Q: What does harmonic transition-state theory on RPBE//rev-vdW-DF2 give for Ru(PF3)5(a) → Ru(PF3)4(a) + PF3(a) on the ruthenium (0001) surface (remark: the saddle is mainly another motion than the bond's breaking; the reactant is unbound in this method, so this means little)?
A: The log10 of the forward rate constant in s⁻¹ (200 °C) is -6.1, the log10 of the forward rate constant in s⁻¹ (300 °C) is -3.1 and the log10 of the forward rate constant in s⁻¹ (400 °C) is -1.0.

Task: estimate the harmonic transition-state theory on rev-vdW-DF2 result for the reaction MoF2* → MoF* + F* on Mo(321) (remark: this method missed its lab check on barriers).
Answer: log10 of the forward rate constant in s⁻¹ (200 °C) 12.6, log10 of the forward rate constant in s⁻¹ (300 °C) 12.6, log10 of the forward rate constant in s⁻¹ (400 °C) 12.6 and log10 of the backward rate constant in s⁻¹ (300 °C, per site at unit coverages) 6.2